Simulation summary

Boltzmann equation in r²SCAN gives WVCsO6 in Fddd (temperature: 300) a mean width of the phonons, as a share of their frequency, at 300 K by the Boltzmann equation in r2SCAN of 18.8 %.